{"formula": "a-SiO₂ (1 OH per 6 Si, Si₃₆O₇₅H₆ supercell)", "case": "one Kr atom, lowest-energy site in one cell, centered 3.16 Å from the nearest atom of the pristine glass, shortest contact Kr–O 3.23 Å", "xc": "r²SCAN on r²SCAN+rVV10 geometries", "remark": "not checked against measurements; the glass is a bond-switching model", "solution energy (from the free gas, negative if bound) [eV]": 0.04}
{"formula": "perovskite (SrTiO₃)_4 containing 1 substitutional Zr at Ti positions", "case": "SG P1, stress = 0", "xc": "DD-PBE0 on r²SCAN+rVV10 geometries", "remark": "not checked against measurements; its symmetry isn't settled", "calculated band gap [eV]": 3.77}
{"formula": "single Pd atom on free-standing graphene with a V_C monovacancy, 2% biaxial tensile strain", "xc": "HSE06+rVV10 on r²SCAN+rVV10 geometries", "remark": "not checked against measurements; leaving the opening costs more", "barrier to pass through the sheet from where it lands [eV]": 2.66}
{"formula": "wurtzite GaN with In on 33.3% of the cation sites", "case": "stress-free, one quasi-random Ga32In16N48 cell, single domain", "xc": "HSE06", "remark": "the same calculation in r2SCAN+rVV10 missed its lab check", "piezoelectric constant d33 [pm/V]": 4.0, "piezoelectric constant d31 [pm/V]": -2.0, "piezoelectric constant d15 [pm/V]": -4.1, "piezoelectric constant d33,f of a clamped film (along c) [pm/V]": 2.79}
{"formula": "gaseous Mo(CO)(CNMe)⁻", "case": "anion of: carbonyl(methyl isocyanide)molybdenum", "xc": "ωB97M-V//ωB97X-D3(BJ)", "ground-state spin multiplicity": 2}
{"formula": "amorphous indium gallium zinc oxide with an atomic ratio of In:Ga:Zn = 1:3:2", "case": "Ga atom (with a share of the trapped electrons; neighbours O at 1.86, 1.97, 1.99 and 1.99 Å; nearest metal In at 2.78 Å; 1.85 Å from the defect) at an O vacancy (charge 0; the missing O was bonded to 2 In and 1 Ga; nearest metals In at 1.6 Å, Ga at 1.9 Å, In at 2.0 Å, Ga at 3.2 Å and Ga at 3.2 Å)", "xc": "r2SCAN", "remark": "such values missed their lab check; a learned potential made the glass; the sign means little, as η is near 1", "quadrupole coupling C_Q of ⁷¹Ga [MHz]": 5.4, "field-gradient asymmetry η": 0.97}
{"formula": "CaCu4Al8", "sg": "I4/mmm", "case": "r2SCAN structure", "xc": "PBEsol", "product ρλ of resistivity and mean free path (constant mean free path, along a) [×10⁻¹⁶ Ω m²]": 17.6, "product ρλ of resistivity and mean free path (constant mean free path, along c) [×10⁻¹⁶ Ω m²]": 19.2, "product ρλ of resistivity and mean free path (constant mean free path, from the conductivity's mean over directions) [×10⁻¹⁶ Ω m²]": 18.1}
{"formula": "cluster of 5 Cu atoms on a WSe₂ monolayer", "case": "no reaction with the surface", "xc": "r²SCAN+rVV10", "remark": "this method missed its lab check; the flat form isn't level", "energy of the heaped or upright form less the flat-lying form [eV]": -0.05}